First-principles data

We ran RPBE on Al substituting for Cu at the Σ5 (310)[001] symmetric tilt grain boundary in θ-CuAl2 (one antisite atom per 0.91 nm²) (remark: not checked against measurements) and found that its segregation energy at the most stable site, relative to a substitutional site in bulk CuAl2 (negative = favorable segregation) is -0.01 eV.